DFT results

Q: What does r²SCAN give for trigonal KZr2Ni2BiSb2 [P3m1, No. 156] (temperature: 300)?
A: The highest principal lattice thermal conductivity (LTC) at 300 K from an r2SCAN phonon BTE calculation is 5.12 W/(m·K), the isotope-pure κ_ph at T = 300 K, averaged over directions (BTE, r2SCAN) is 3.88 W/(m·K), the four-phonon contribution to the total scattering rate of heat-carrying phonons at 300 K (BTE, r2SCAN) is 6.0 %, the phonon mean free path at 50% cumulative lattice thermal conductivity at 300 K (BTE, r2SCAN) is 27.6 nm, the lattice contribution to the thermal conductivity along a at 300 K (Boltzmann transport, r2SCAN functional) is 5.12 W/(m·K) and the lattice thermal conductivity along the b axis at 300 K (BTE, r2SCAN) is 5.12 W/(m·K).

Q: What does Boltzmann equation in PET-OMat, on a structure that the potential relaxed and DFT didn't give for tetragonal NiGaAlO4 [P4122, No. 91] (temperature: 300)?
A: The relative coherence contribution to the lattice thermal conductivity at 300 K (BTE, machine-learned potential) is 1.69 %, the proportion of heat-carrying phonon scattering due to 4-phonon interactions at 300 K (Peierls-Boltzmann equation, machine-learning force field) is 2.2 %, the phonon MFP at 50% of cumulative κ_L at 300 K from the Boltzmann transport equation with an MLIP is 191.7 nm, the aa component of the lattice thermal conductivity tensor at 300 K (phonon Boltzmann equation, ML interatomic potential) is 29.97 W/(m·K), the κ_ph,b (300 K, MLIP + BTE) is 29.97 W/(m·K) and the lattice contribution to the c-axis thermal conductivity at 300 K from Boltzmann transport theory with a machine learning potential (MLP) is 31.32 W/(m·K).

Q: What does isotropic Eliashberg theory in r²SCAN give for Ti3NbN4 [R-3m]?
A: The superconducting critical temperature T_c from the isotropic Eliashberg equations is 3.5 K.

Q: What does r²SCAN give for rhombohedral MnNi4Ga3 [R-3m, No. 166]?
A: The modulus of rigidity (G) is 53 GPa and the modulus of elasticity is 144 GPa.

Task: estimate the r²SCAN result for the (11-20) surface of Y3Si5 [P-62m].
Answer: specific surface energy 1.00 J/m2

Task: estimate the r²SCAN+rVV10 result for monoclinic CsGaSnS4 [P2/c, No. 13].
Answer: modulus of rigidity (G) 14 GPa and modulus of elasticity 36 GPa

Q: What does linear response in r²SCAN give for orthorhombic CaGe [Cmcm, No. 63] (spin-orbit: if heavy)?
A: The electron-phonon coupling constant λ is 0.27.

Q: What does Boltzmann equation in PET-MAD, on a structure that the potential relaxed and DFT didn't, with In's mass set to 45 give for MgInIrS4 [Imma] (temperature: 300, mass of: In, mass: 45.0)?
A: The coherence fraction κ_C/κ_L at 300 K (MLIP, BTE, one element's mass changed) is 2.08 %, the four-phonon scattering fraction for heat-carrying phonons at 300 K (BTE, MLIP, one element's mass changed) is 4.2 %, the phonon mean free path at 50% cumulative lattice thermal conductivity at 300 K (BTE, machine-learning potential, one element's mass changed) is 117.0 nm, the κ_L along a at 300 K (MLIP + BTE, one element's mass changed) is 12.24 W/(m·K), the lattice thermal conductivity along the b axis at 300 K from the Boltzmann transport equation using a machine-learning potential with the atomic mass of one element changed is 9.15 W/(m·K) and the c-axis lattice thermal conductivity κ_l at T = 300 K from Boltzmann transport with a machine-learning force field (MLFF) and a modified mass for one atomic species is 10.13 W/(m·K).

Task: estimate the r²SCAN+U result for trigonal Au3Cr7O12 [P-31m, No. 162].
Answer: volumetric mass density 7.72 g/cm³ and formation energy with respect to competing phases 55 meV/atom

Q: What does r²SCAN give for tetragonal Li4ScTi3O8 [P-4m2, No. 115]?
A: The transparency bandwidth above the lowest plasmon energy is 2.47 eV, the spectral bandwidth of optical hyperbolicity is 0.67 eV, the chroma is 30, the CIE 1976 lightness (L*) is 51, the a* is 28 and the b* component in CIE L*a*b* color space is 11.

Q: What does r²SCAN give for rhombohedral LiNi12O13 [R-3, No. 148]?
A: The bulk modulus K is 208 GPa.

Task: estimate the r²SCAN result for monoclinic GePo7O16 [C2/c, No. 15].
Answer: modulus of rigidity (G) 49 GPa and modulus of elasticity 114 GPa